Mn3O4 [I41/amd], wavelength: 671; HSE06 with independent particles, at 671 nm; HSE06 refractive index at 671 nm (for photon energies below the direct gap): 2.16; 671 nm birefringence with the HSE06 hybrid functional (if the photon energy is less than the direct gap): 0.306